Calculated properties

Sc2AuAl3 in R-3m, Ag substituting for Au, 1 in 8 | GGA-PBEsol | substitutional energy 0.98 eV